Computed values

- Au5Pt3 in R-3m, No. 166: HISS calculated band gap 0.00 eV
- AgCuInMg in F-43m, No. 216: DFT (PBEsol) calculated band gap 0.00 eV
- BaCaCl2SiSr in Imm2, No. 44: hybrid DFT (HSE06) calculated band gap 0.85 eV
- AsHg2I2 in P-1, No. 2: r2SCAN+D3(BJ) calculated band gap 1.83 eV
- AuLiNb in Cmme, No. 67, at a pressure of 12 GPa: HISS calculated band gap 0.00 eV
- BiF6Tl in R-3, No. 148, +1.2% (10-10) biaxial strain: hybrid DFT (HSE06) calculated band gap 3.56 eV
- ordered Si0.5Ge0.5 in P-3m1, No. 164: hybrid DFT (HSE06) calculated band gap 0.77 eV; vs lab value: Si0.5Ge0.5 (alloy, amorphous): optical gap 1.43 eV (film, hydrogenated a-Si,Ge:H, about 50 at.% Ge, magnetron sputtered, Tauc plot)
- BiKO6Sc2 in R3, No. 146, at a pressure of 8 GPa: hybrid DFT (HSE06) calculated band gap 2.93 eV
- A15 V3Ge in Pm-3n, -1.5% uniaxial strain along [001], other dimensions held: hybrid DFT (HSE06) calculated band gap 0.00 eV; vs lab value: unstrained V3Ge (A15, Pm-3n): band gap 0 eV (a metal, no gap)
- Nb3W5 in Cmmm, No. 65: hybrid DFT (HSE06) calculated band gap 0.00 eV
- AlBaMg in I4/mmm, No. 139: DFT (PBEsol) calculated band gap 0.00 eV
- CsPbBr3 in Cmcm, +1.2% biaxial strain in the (010) plane: AM05 calculated band gap 2.67 eV
- Cs2InSb in Amm2, No. 38: hybrid DFT (HSE06) calculated band gap 0.61 eV
- BeS2Zn in Pmn21, No. 31: SCAN calculated band gap 3.29 eV
- I2K in P-1, No. 2: DD-r2SCANH calculated band gap 3.04 eV
- CuMo3RhTi3 in R3, No. 146: hybrid DFT (HSE06) calculated band gap 0.00 eV
- HfN2Zn in P3m1, No. 156, ε_[0001] = +4.5%, uniaxial: GW (G0W0@r2SCAN) calculated band gap 3.01 eV
- In3P2Sb in P3m1, No. 156, in the In3P2As lattice: DFT (r2SCAN) calculated band gap 0.00 eV
- InSe3Y in R3c, No. 161: DFT (PBEsol) calculated band gap 1.15 eV
- Pt8Ni2ZnHg in I4/mmm: HISS calculated band gap 0.00 eV
- Al2Ca3GaNbO14Si2 in C2, No. 5: r2SCANh calculated band gap 5.27 eV
- HfMoB2 in Amm2, on the lattice of TaMoB2: hybrid DFT (HSE06) calculated band gap 0.00 eV
- PbS4Sr2 in P21/m, No. 11, in the Sr2GeS4 lattice: DD-PBE0 calculated band gap 2.10 eV
- Ir2ZnZr in I4/mmm, No. 139: HISS calculated band gap 0.00 eV